{"compound": "Sr6TeS4Se", "space_group": "#12", "system": "external pressure of 1 GPa", "method": "DFT-HSE06", "calculated band gap [eV]": 2.92}
{"compound": "Co3NiAl2", "space_group": "#8", "system": "-1.6% (100) biaxial strain", "method": "DFT-r2SCAN", "calculated band gap [eV]": 0.00}
{"compound": "cubic Hf3N4", "system": "uniaxially strained by -1.2% along [111]", "experiment": "unstrained Hf3N4 (cubic (c-Hf3N4), I-43d): band gap = 1.8 eV", "method": "DFT-HSE06", "calculated band gap [eV]": 1.95}
{"compound": "Cu2HgSnSe2Te2", "space_group": "#1", "system": "67% unlike-species pairs, P1 ordering", "method": "DFT-HSE06", "calculated band gap [eV]": 0.32}